DFT results

[rev-vdW-DF2] bond scission of adsorbed CH₂CHCO that gives CHCHCO* and H* on ruthenium (0001): C-H distance in the transition state (breaking bond) = 1.56 Å, magnitude of the transition state's imaginary frequency (rigid slab) = 804 cm-1, net Bader charge on the adsorbate in the transition state = -0.89 e, zero-point correction to the forward barrier = -0.12 eV